DFT results

[DFT (r2SCAN)] ZrGe2 [I41/amd]: bulk modulus K = 117 GPa
[DFT (r2SCAN)] Hf10SnO21 [P-1]: bulk modulus K = 173 GPa
[DFT (r2SCAN)] Ti4Ni2C3 [P-3m1]: ρ = 5.60 g/cm^3, signed distance to the hull of all other phases (positive above) = 194 meV atom⁻¹, cohesion energy = 6.29 eV atom⁻¹, density of states at the Fermi level = 0.31 per eV per atom
[hybrid DFT (HSE06)] Ca3CdO4 [P4/nmm]: calculated band gap = 2.02 eV